Simulation summary

Calculations on the gas-phase ion-pair formation e⁻ + InMe(iPr) → InMe⁻ + iPr⁺ + e⁻ with CCSD(T)//ωB97X-D3(BJ) (remark: not checked against measurements) yield a minimum energy thermochemically required for the reaction at 0 K of 7.97 eV.
Calculations on electron-induced heterolytic cleavage of gas-phase CdF into the Cd cation and the F anion with CCSD(T)//ωB97X-D3(BJ) (remark: not checked against measurements) yield a minimum energy thermochemically required for the reaction at 0 K of 8.06 eV.
With B2GP-PLYP-D3(BJ)//ωB97X-D3(BJ), we obtain for the gas-phase dissociative ionization e⁻ + Zr(MeCp)Me(OMe) → Zr(MeCp)Me + OCH3⁺ (rearranged) + 2 e⁻ (remark: not checked against measurements) a minimum energy thermochemically required for the reaction at 0 K of 12.38 eV.
Calculations on the gas-phase dissociative ionization e⁻ + SiCl3(OSiMe3) → SiCl3 + OSiMe3⁺ (rearranged) + 2 e⁻ with r²SCAN-D4//ωB97X-D3(BJ) (remark: not checked against measurements) yield a minimum energy thermochemically required for the reaction at 0 K of 11.68 eV.
Calculations on the gas-phase dissociative ionization e⁻ + Ge(CH2Ph)Cl3 → GeCl3 + CH2Ph⁺ + 2 e⁻ with PBE0-D3(BJ)//ωB97X-D3(BJ) (remark: not checked against measurements) yield a minimum energy thermochemically required for the reaction at 0 K of 10.01 eV.
Calculations on the gas-phase dissociative electron attachment e⁻ + SiMeEt → SiEt + CH3⁻ with r²SCAN-D4//ωB97X-D3(BJ) (remark: not checked against measurements) yield a minimum energy thermochemically required for the reaction at 0 K of 3.04 eV.
With B2GP-PLYP-D3(BJ)//ωB97X-D3(BJ), we obtain for the gas-phase dissociative ionization e⁻ + RhCp(CO)(PF3) → Rh(CO)(PF3) + Cp⁺ + 2 e⁻ (remark: not checked against measurements) a minimum energy thermochemically required for the reaction at 0 K of 12.36 eV.
With ωB97M-V//ωB97X-D3(BJ), we obtain for the gas-phase ion-pair formation e⁻ + MoCl3(NEtMe) → MoCl2(NEtMe)⁺ (rearranged) + Cl⁻ + e⁻ (remark: not checked against measurements) a minimum energy thermochemically required for the reaction at 0 K of 7.49 eV.
With PBE0-D3(BJ)//ωB97X-D3(BJ), we obtain for the gas-phase ion-pair formation e⁻ + SnCl3(dmae) → SnCl2(dmae)⁺ + Cl⁻ + e⁻ (dmae: 2-dimethylaminoethoxo) (remark: not checked against measurements) a minimum energy thermochemically required for the reaction at 0 K of 6.52 eV.
Calculations on the gas-phase dissociative electron attachment e⁻ + SnH2Ph → SnH2 + Ph⁻ with ωB97M-V//ωB97X-D3(BJ) (remark: not checked against measurements) yield a minimum energy thermochemically required for the reaction at 0 K of 1.04 eV.
With ωB97M-V//ωB97X-D3(BJ), we obtain for the gas-phase dissociative electron attachment e⁻ + IrCp(C4H6) → Ir(C4H6) + Cp⁻ (ligand: butadiene) (remark: not checked against measurements) a minimum energy thermochemically required for the reaction at 0 K of 3.76 eV.
Calculations on the gas-phase dissociative electron attachment e⁻ + SnMe2F → SnMeF⁻ + CH3 with ωB97M-V//ωB97X-D3(BJ) (remark: not checked against measurements) yield a minimum energy thermochemically required for the reaction at 0 K of 0.43 eV.
With B2GP-PLYP-D3(BJ)//ωB97X-D3(BJ), we obtain for the dipolar dissociation (DD) channel e⁻ + GaHF₂ → H⁻ + [GaF₂]⁺ + e⁻ (gas phase) (remark: not checked against measurements) a minimum energy thermochemically required for the reaction at 0 K of 12.06 eV.
Calculations on dissociative electron ionisation of an isolated CH₂FCl molecule into CH₂F⁺, atomic chlorine and 2 outgoing electrons with ωB97M-V//ωB97X-D3(BJ) yield a minimum energy thermochemically required for the reaction at 0 K of 12.58 eV.
With ωB97M-V//ωB97X-D3(BJ), we obtain for the gas-phase ion-pair formation e⁻ + Al(SiMe3)Cl2 → Al(SiMe3)Cl⁺ (rearranged) + Cl⁻ + e⁻ (remark: not checked against measurements; unsure, as CCSD(T) disagrees) a minimum energy thermochemically required for the reaction at 0 K of 7.12 eV.
With r²SCAN-D4//ωB97X-D3(BJ), we obtain for the gas-phase ion-pair formation e⁻ + CH2NMe2 → CH3N(CH)CH3⁺ + H⁻ + e⁻ (parent molecule: dimethylaminomethyl radical) (remark: not checked against measurements) a minimum energy thermochemically required for the reaction at 0 K of 9.74 eV.
Calculations on the gas-phase DEA reaction MoOS₂ + e⁻ → MoOS⁻ + S with ωB97M-V//ωB97X-D3(BJ) (remark: not checked against measurements; unsure, as CCSD(T) disagrees) yield a minimum energy thermochemically required for the reaction at 0 K of 1.55 eV.
With r²SCAN-D4//ωB97X-D3(BJ), we obtain for the gas-phase dissociative ionization e⁻ + WCp(CO) → WCp⁺ + CO + 2 e⁻ (remark: not checked against measurements; a ground state's spin is unsure) a minimum energy thermochemically required for the reaction at 0 K of 8.92 eV.
Calculations on the gas-phase DEA reaction PtO₂ + e⁻ → PtO⁻ + O with r²SCAN-D4//ωB97X-D3(BJ) (remark: not checked against measurements) yield a minimum energy thermochemically required for the reaction at 0 K of 2.96 eV.
With CCSD(T)//ωB97X-D3(BJ), we obtain for the gas-phase DEA reaction CHBrI + e⁻ → CHBr⁻ + I (remark: not checked against measurements) a minimum energy thermochemically required for the reaction at 0 K of 0.88 eV.
Calculations on dissociative electron ionisation of an isolated CoF(CO)₂ molecule into Co(CO)₂⁺, atomic fluorine and 2 outgoing electrons with r²SCAN-D4//ωB97X-D3(BJ) (remark: not checked against measurements) yield a minimum energy thermochemically required for the reaction at 0 K of 12.04 eV.
Calculations on the appearance of H⁺ from gaseous InH(OH)₂ under electron impact (co-products: In(OH)₂ + 2 e⁻) with CCSD(T)//ωB97X-D3(BJ) (remark: not checked against measurements) yield a minimum energy thermochemically required for the reaction at 0 K of 16.53 eV.
Calculations on the gas-phase DEA reaction BClBr + e⁻ → BCl⁻ + Br with ωB97M-V//ωB97X-D3(BJ) (remark: not checked against measurements) yield a minimum energy thermochemically required for the reaction at 0 K of 2.65 eV.
With B2GP-PLYP-D3(BJ)//ωB97X-D3(BJ), we obtain for the gas-phase ion-pair formation e⁻ + PCl2(NHtBu) → PCl2⁻ + NHtBu⁺ (rearranged) + e⁻ (remark: not checked against measurements) a minimum energy thermochemically required for the reaction at 0 K of 6.68 eV.